Calculations on H-decorated B_Si near the interface of a HfO₂/SiO₂ stack on Si₀.₇₅Ge₀.₂₅(001) strained to the Si lattice (0.0 Å into the Si0.75Ge0.25 from interface 1, the upper (001) face of Si0.75Ge0.25 against SiO2) with r²SCAN (remark: one site in one model; not checked against measurements) yield a H dissociation energy to an interstitial site 6.6 Å into Si₀.₇₅Ge₀.₂₅, E_F at E_V of Si₀.₇₅Ge₀.₂₅ (positive if bound) of 2.05 eV, a ΔE_b (positive if bound) with respect to H_i 6.6 Å deep in the Si₀.₇₅Ge₀.₂₅, E_F at midgap(Si₀.₇₅Ge₀.₂₅) of 2.21 eV and an E_b (positive = bound) vs. H_i at 6.6 Å depth in Si₀.₇₅Ge₀.₂₅, E_F = E_CBM of Si₀.₇₅Ge₀.₂₅ of 1.66 eV.